First-principles data

Calculations on ordered Hf0.5Zr0.5NbO4 in P2/m (uniaxial strain ε = -1.5% along [010]) with DFT-PBE yield an energy relative to the unstrained cell of 0.897 meV/atom and a uniaxial stress, positive in tension of -2.084 GPa. With HSE06@PBE, we obtain for CaZnO2 in P3m1 a theoretical band gap of 3.1 eV.